Calculated properties

DFT-r2SCAN run on Y2RuIn3 [#194] finished: plasma frequency ωp = 2.14 eV, root mean square (RMS) electron velocity on the Fermi surface = 2.74 ×10⁵ m/s, product of resistivity and mean free path = 30.9 ×10⁻¹⁶ Ω m², ωp,min = 2.06 eV, maximum plasma frequency = 2.19 eV, electrical resistivity times electron mean free path (ρ·λ) for transport along the best axis = 30.3 ×10⁻¹⁶ Ω m²
DFT-r2SCAN run on Y3MnIn3Ge2 [#189] finished: plasma frequency ωp = 1.82 eV, root mean square (RMS) electron velocity on the Fermi surface = 2.29 ×10⁵ m/s, product of resistivity and mean free path = 38.6 ×10⁻¹⁶ Ω m², ωp,min = 1.68 eV, maximum plasma frequency = 2.08 eV, electrical resistivity times electron mean free path (ρ·λ) for transport along the best axis = 31.7 ×10⁻¹⁶ Ω m²
DFT-r2SCAN run on PdInGa3 [#11] finished: plasma frequency ωp = 5.98 eV, root mean square (RMS) electron velocity on the Fermi surface = 9.52 ×10⁵ m/s, product of resistivity and mean free path = 13.7 ×10⁻¹⁶ Ω m², ωp,min = 4.30 eV, maximum plasma frequency = 7.15 eV, electrical resistivity times electron mean free path (ρ·λ) for transport along the best axis = 9.81 ×10⁻¹⁶ Ω m²
r2SCAN+rVV10 run on Bi7Sb3 [R3m] finished: plasma frequency ωp = 1.84 eV, root mean square (RMS) electron velocity on the Fermi surface = 7.36 ×10⁵ m/s, product of resistivity and mean free path = 112 ×10⁻¹⁶ Ω m², ωp,min = 1.83 eV, maximum plasma frequency = 1.85 eV, electrical resistivity times electron mean free path (ρ·λ) for transport along the best axis = 106 ×10⁻¹⁶ Ω m²
DFT-r2SCAN run on CaMg2Sn3 [Cmmm] finished: plasma frequency ωp = 6.89 eV, root mean square (RMS) electron velocity on the Fermi surface = 11.0 ×10⁵ m/s, product of resistivity and mean free path = 12.1 ×10⁻¹⁶ Ω m², ωp,min = 5.23 eV, maximum plasma frequency = 7.85 eV, electrical resistivity times electron mean free path (ρ·λ) for transport along the best axis = 9.88 ×10⁻¹⁶ Ω m²
DFT-r2SCAN run on Pd2IrSe2 [Ibam] finished: plasma frequency ωp = 3.22 eV, root mean square (RMS) electron velocity on the Fermi surface = 4.46 ×10⁵ m/s, product of resistivity and mean free path = 22.4 ×10⁻¹⁶ Ω m², ωp,min = 3.17 eV, maximum plasma frequency = 3.29 eV, electrical resistivity times electron mean free path (ρ·λ) for transport along the best axis = 20.0 ×10⁻¹⁶ Ω m²
DFT-r2SCAN run on ScNi2Cu [I4/mmm] finished: plasma frequency ωp = 4.44 eV, root mean square (RMS) electron velocity on the Fermi surface = 5.50 ×10⁵ m/s, product of resistivity and mean free path = 14.4 ×10⁻¹⁶ Ω m², ωp,min = 3.97 eV, maximum plasma frequency = 5.27 eV, electrical resistivity times electron mean free path (ρ·λ) for transport along the best axis = 10.1 ×10⁻¹⁶ Ω m²
DFT-r2SCAN run on Zr4Mn3Ir [#10] finished: plasma frequency ωp = 2.19 eV, root mean square (RMS) electron velocity on the Fermi surface = 2.14 ×10⁵ m/s, product of resistivity and mean free path = 23.8 ×10⁻¹⁶ Ω m², ωp,min = 1.76 eV, maximum plasma frequency = 2.56 eV, electrical resistivity times electron mean free path (ρ·λ) for transport along the best axis = 18.3 ×10⁻¹⁶ Ω m²
DFT-r2SCAN run on YTi5 [#189] finished: plasma frequency ωp = 2.09 eV, root mean square (RMS) electron velocity on the Fermi surface = 1.93 ×10⁵ m/s, product of resistivity and mean free path = 22.8 ×10⁻¹⁶ Ω m², ωp,min = 2.06 eV, maximum plasma frequency = 2.13 eV, electrical resistivity times electron mean free path (ρ·λ) for transport along the best axis = 20.4 ×10⁻¹⁶ Ω m²
DFT-r2SCAN run on Fe4Co [#166] finished: plasma frequency ωp = 5.93 eV, root mean square (RMS) electron velocity on the Fermi surface = 6.65 ×10⁵ m/s, product of resistivity and mean free path = 11.3 ×10⁻¹⁶ Ω m², ωp,min = 5.76 eV, maximum plasma frequency = 6.02 eV, electrical resistivity times electron mean free path (ρ·λ) for transport along the best axis = 10.7 ×10⁻¹⁶ Ω m²
r2SCAN+rVV10 run on Hg3Bi4Sb2 [#2] finished: plasma frequency ωp = 3.78 eV, root mean square (RMS) electron velocity on the Fermi surface = 7.68 ×10⁵ m/s, product of resistivity and mean free path = 29.1 ×10⁻¹⁶ Ω m², ωp,min = 2.31 eV, maximum plasma frequency = 4.66 eV, electrical resistivity times electron mean free path (ρ·λ) for transport along the best axis = 19.6 ×10⁻¹⁶ Ω m²
DFT-r2SCAN run on Ba2PdZn3Ge4 [#115] finished: plasma frequency ωp = 4.32 eV, root mean square (RMS) electron velocity on the Fermi surface = 6.80 ×10⁵ m/s, product of resistivity and mean free path = 19.4 ×10⁻¹⁶ Ω m², ωp,min = 2.77 eV, maximum plasma frequency = 4.91 eV, electrical resistivity times electron mean free path (ρ·λ) for transport along the best axis = 15.0 ×10⁻¹⁶ Ω m²
DFT-r2SCAN run on Ti2Ni [#227] finished: plasma frequency ωp = 1.58 eV, root mean square (RMS) electron velocity on the Fermi surface = 1.18 ×10⁵ m/s, product of resistivity and mean free path = 26.2 ×10⁻¹⁶ Ω m², degree of spin polarization of the current = -7 %
DFT-r2SCAN run on BaCuSn2 [Cmcm] finished: plasma frequency ωp = 3.86 eV, root mean square (RMS) electron velocity on the Fermi surface = 7.19 ×10⁵ m/s, product of resistivity and mean free path = 24.4 ×10⁻¹⁶ Ω m², ωp,min = 1.71 eV, maximum plasma frequency = 5.17 eV, electrical resistivity times electron mean free path (ρ·λ) for transport along the best axis = 13.6 ×10⁻¹⁶ Ω m²
DFT-r2SCAN run on Ni3RhSe4 [#215] finished: plasma frequency ωp = 2.63 eV, root mean square (RMS) electron velocity on the Fermi surface = 2.66 ×10⁵ m/s, product of resistivity and mean free path = 21.4 ×10⁻¹⁶ Ω m²
r2SCAN+rVV10 run on In4Bi5 [#12] finished: plasma frequency ωp = 6.66 eV, root mean square (RMS) electron velocity on the Fermi surface = 9.59 ×10⁵ m/s, product of resistivity and mean free path = 11.6 ×10⁻¹⁶ Ω m², ωp,min = 5.88 eV, maximum plasma frequency = 7.51 eV, electrical resistivity times electron mean free path (ρ·λ) for transport along the best axis = 9.84 ×10⁻¹⁶ Ω m²